GdCuO2 (#166) was studied in r2SCAN+U+rVV10, where its shear modulus equals 31 GPa and its E equals 86 GPa.